[DFT (PBE)] trigonal GaAlN2 (gallium aluminum nitride) (P3m1, #156), ordered, space group P3m1, 12% unlike pairs: theoretical band gap = 2.29 eV
[DFT (PBE)] rock-salt ScBi (Fm-3m): lattice constant a = 6.033 Å, density = 7.683 g/cm³, mean distance to the nearest neighbour = 3.016 Å; vs experimental value: a = 5.95 Å (NaCl type)